Calculated properties

## Lu(C₅H₅)₃(s), molecular crystal, space group P212121, 4 formula units per primitive cell, hypothetical packing copied from the Yb analogue
rev-vdW-DF2 results
mean Lu-C bond length: 2.632 Å
closest intermolecular C···H contact: 2.65 Å
nearest H–H distance between neighbouring molecules: 2.20 Å
nearest C–C distance between neighbouring molecules: 3.37 Å
closest intermolecular Lu···C contact: 3.99 Å